Calculated properties

[PBE] orthorhombic PtSn₄ (Ccce, #68) (remark: doubtful: it includes the strain energy of another functional's geometry): formation energy = -0.26 eV per atom